Simulation summary

adsorbed Ru monomer on O-modified Ir(111) (¼ ML O) by DFT-PBEsol (remark: the same calculation in r2SCAN+rVV10 missed its lab check on metal adatoms; the adatom is metastable, as it's lower once it enters or rearranges the surface; the added element's arrangement is assumed) → adsorption energy from the free atom (negative if bound) -6.431 eV
a single Mn adatom on Cu(110) under 3% of biaxial compression by DFT-PBEsol (remark: the same calculation in r2SCAN+rVV10 missed its lab check on metal adatoms) → adsorption energy from the free atom (negative if bound) -3.382 eV
a single Co adatom on one layer of pseudomorphic Cu on Rh(111) by r²SCAN+rVV10 (remark: this method missed its lab check on metal adatoms; the slab's magnetism may be an artefact; the added element's arrangement is assumed) → adsorption energy from the free atom (negative if bound) -3.369 eV
one Os adatom on Si(111):Cl (one Cl on each surface Si) by DFT-PBEsol (remark: the same calculation in r2SCAN+rVV10 missed its lab check on metal adatoms; a lower site was missed; the adatom is only metastable, as it can enter the surface; the adatom is metastable, as it's lower once it enters or rearranges the surface; it lies within the top layers, so is no ordinary adatom) → adsorption energy from the free atom (negative if bound) -6.308 eV
a single Pb adatom on monolayer h-BN by DFT-PBEsol (remark: the same calculation in r2SCAN+rVV10 missed its lab check on metal adatoms) → adsorption energy from the free atom (negative if bound) -0.429 eV
single Cu adatom on Al(111) with 0.25 ML Ir substituted into the top layer by RPBE (remark: the same calculation in r2SCAN+rVV10 missed its lab check on metal adatoms; the adatom is metastable, as it's lower once it enters or rearranges the surface; the adatom is partly embedded, or the surface buckles under it; probably depends on the cell's size; the added element's arrangement is assumed) → adsorption energy from the free atom (negative if bound) -4.248 eV
lone Ta ad-atom on W(100) by DFT-PBEsol (remark: the same calculation in r2SCAN+rVV10 missed its lab check on metal adatoms) → adsorption energy from the free atom (negative if bound) -9.047 eV
lone W ad-atom on Mo(211) by RPBE (remark: the same calculation in r2SCAN+rVV10 missed its lab check on metal adatoms; the adatom is metastable, as it's lower once it enters or rearranges the surface) → adsorption energy from the free atom (negative if bound) -6.305 eV
a single B adatom on bare TiC(100) by r²SCAN+rVV10 (remark: not checked against measurements) → adsorption energy from the free atom (negative if bound) -5.592 eV
individual Fe atom on an uncovered TaC(100) substrate by RPBE (remark: the same calculation in r2SCAN+rVV10 missed its lab check on metal adatoms) → adsorption energy from the free atom (negative if bound) -2.611 eV
a single Pd adatom on monolayer WSe2 by HSE06+D3(BJ)//r²SCAN+rVV10 (remark: the same calculation in r2SCAN+rVV10 missed its lab check on metal adatoms) → adsorption energy from the free atom (negative if bound) -2.032 eV